First-principles data

Compound & Symmetry & Case & Functional & Remark & Formation energy [eV/atom] & observed \\
\hline
Ga₂Pt₂ScMg & P3̄m1, no. 164 & - & PET-MAD-S 1.6 (machine-learned potential) & - & -0.93 & - \\
Ru₂CaBa₃O₉ & P3̄m1, no. 164 & - & OFR2 & - & -2.23 & - \\
CsRbPdSe2 & C2/m & C2/m order with 43% unlike pairs & r²SCAN+SOC & doubtful: it includes the strain energy of another functional's geometry & -1.05 & - \\
CoPSe₄ & C2/m, no. 12 & - & BEEF-vdW & doubtful: it includes the strain energy of another functional's geometry & -0.14 & - \\
Na2O & P63mc & - & RPA@r²SCAN & - & -1.34 & Na2O (Fm-3m): formation enthalpy -414.22 kJ/mol (298.15 K) \\
AuNi₄Hf & F4̄3m, no. 216 & - & TM & - & -0.45 & - \\
Cd₄PbS₃Se₂ & Imm2, no. 44 & - & PET-MAD-S 1.6 (machine-learned potential) & - & -0.71 & - \\
Al3NiRu & P3m1 & - & PET-OMat-S (machine-learned potential) & - & -0.52 & - \\
GaAgCl₃Br & P1, no. 1 & - & PBEsol+D3(BJ) & doubtful: it includes the strain energy of another functional's geometry & -0.93 & - \\
Cd3PtGa3Ge2 & P-62m & - & GGA-PBEsol & - & -0.07 & - \\
InGaMgSe4 & R3m & - & HSE06 & - & -0.79 & - \\
Pt7In & Fm-3m & - & GGA-PBEsol & - & -0.18 & - \\